{"compound": "potassium oxide", "system": "freestanding sheet", "method": "CHGNet 0.3.0+D3(BJ) (machine-learned potential)", "remark": "without LO-TO splitting", "maximum zone-center phonon frequency (no LO-TO splitting) [1/cm]": 273}
{"compound": "AgCu2Al4", "space_group": "R-3m", "method": "PET-OMat-S (machine-learned potential)", "remark": "without LO-TO splitting", "maximum zone-center phonon frequency (no LO-TO splitting) [1/cm]": 300}
{"compound": "TiNb3Co2Si4", "space_group": "C2", "method": "PET-OMat-S (machine-learned potential)", "remark": "without LO-TO splitting", "maximum zone-center phonon frequency (no LO-TO splitting) [1/cm]": 470}
{"compound": "FeZrMgGe2", "space_group": "C2/m", "method": "DFT (PBEsol)", "remark": "without LO-TO splitting", "maximum zone-center phonon frequency (no LO-TO splitting) [1/cm]": 332}
{"compound": "Cu5PtNi2", "space_group": "I4/mmm", "method": "SevenNet-l3i5 (machine-learned potential)", "remark": "without LO-TO splitting", "maximum zone-center phonon frequency (no LO-TO splitting) [1/cm]": 264}
{"compound": "SnTl2F6", "space_group": "Fm-3m", "method": "SevenNet-l3i5 (machine-learned potential)", "remark": "without LO-TO splitting", "maximum zone-center phonon frequency (no LO-TO splitting) [1/cm]": 533}
{"compound": "AgMnHf", "space_group": "I4mm", "method": "MACE-MPA-0 (machine-learned potential)", "remark": "doubtful: it relaxed to a cell whose proportions differ from the given one's by over 8%; without LO-TO splitting", "maximum zone-center phonon frequency (no LO-TO splitting) [1/cm]": 152}
{"compound": "BiIn2LaTe4", "space_group": "P2/m", "method": "DFT (PBEsol)", "remark": "without LO-TO splitting", "maximum zone-center phonon frequency (no LO-TO splitting) [1/cm]": 137}
{"compound": "TiMg8Si3O16", "space_group": "Pm", "method": "rigid-ion Morse (force field)", "remark": "without LO-TO splitting", "maximum zone-center phonon frequency (no LO-TO splitting) [1/cm]": 899}
{"compound": "Ga4Co3Mn", "space_group": "P4/mmm", "method": "PET-OMat-S (machine-learned potential)", "remark": "without LO-TO splitting", "maximum zone-center phonon frequency (no LO-TO splitting) [1/cm]": 248}
{"compound": "TiLi2Cl6", "space_group": "P-31m", "method": "PET-OMAD-S+D3(BJ) (machine-learned potential)", "remark": "without LO-TO splitting", "maximum zone-center phonon frequency (no LO-TO splitting) [1/cm]": 389}
{"compound": "Ni3Ca2", "space_group": "P-3m1", "method": "DFT (r2SCAN)", "remark": "without LO-TO splitting", "maximum zone-center phonon frequency (no LO-TO splitting) [1/cm]": 290}